Simulation summary

r²SCAN+rVV10 predicts that Ca3LaY2Te6 (C2/m) has an imaginary part of the dielectric constant due to interband transitions at 0.5 eV of 1.0, an imaginary part of the dielectric constant due to interband transitions at 0.75 eV of 4.6, an imaginary part of the dielectric constant due to interband transitions at 1 eV of 3.9, an imaginary part of the dielectric constant due to interband transitions at 1.25 eV of 1.7, an imaginary part of the dielectric constant due to interband transitions at 1.5 eV of 1.6 and an imaginary part of the dielectric constant due to interband transitions at 2 eV of 1.7. r2SCAN meta-GGA predicts that CaPdAgSn (F-43m) has an imaginary part of the dielectric constant due to interband transitions at 3 eV of 6.2 and an imaginary part of the dielectric constant due to interband transitions at 5 eV of 7.6. r2SCAN meta-GGA predicts that LiGaGe (P63mc) has an imaginary part of the dielectric constant due to interband transitions at 3 eV of 32 and an imaginary part of the dielectric constant due to interband transitions at 5 eV of 8.6. r2SCAN meta-GGA predicts that TiMoCr4 (F-43m) has an imaginary part of the dielectric constant due to interband transitions at 0.5 eV of 59, an imaginary part of the dielectric constant due to interband transitions at 0.75 eV of 37, an imaginary part of the dielectric constant due to interband transitions at 1 eV of 29, an imaginary part of the dielectric constant due to interband transitions at 1.25 eV of 38, an imaginary part of the dielectric constant due to interband transitions at 1.5 eV of 38 and an imaginary part of the dielectric constant due to interband transitions at 2 eV of 53. r2SCAN meta-GGA gives DyPtAs (P63/mmc) an imaginary part of the dielectric constant due to interband transitions at 0.5 eV of 9.0, an imaginary part of the dielectric constant due to interband transitions at 0.75 eV of 37, an imaginary part of the dielectric constant due to interband transitions at 1 eV of 23, an imaginary part of the dielectric constant due to interband transitions at 1.25 eV of 18, an imaginary part of the dielectric constant due to interband transitions at 1.5 eV of 21 and an imaginary part of the dielectric constant due to interband transitions at 2 eV of 14. r2SCAN meta-GGA gives BaNi2In2 (C2/m) an imaginary part of the dielectric constant due to interband transitions at 3 eV of 8.7 and an imaginary part of the dielectric constant due to interband transitions at 5 eV of 6.1. r²SCAN+rVV10 gives AgTeSe2 (P4/mmm) an imaginary part of the dielectric constant due to interband transitions at 0.5 eV of 138, an imaginary part of the dielectric constant due to interband transitions at 0.75 eV of 81, an imaginary part of the dielectric constant due to interband transitions at 1 eV of 66, an imaginary part of the dielectric constant due to interband transitions at 1.25 eV of 29, an imaginary part of the dielectric constant due to interband transitions at 1.5 eV of 15 and an imaginary part of the dielectric constant due to interband transitions at 2 eV of 6.4. r2SCAN meta-GGA predicts that CaLaIr2Ga (Imm2) has an imaginary part of the dielectric constant due to interband transitions at 3 eV of 14 and an imaginary part of the dielectric constant due to interband transitions at 5 eV of 6.8.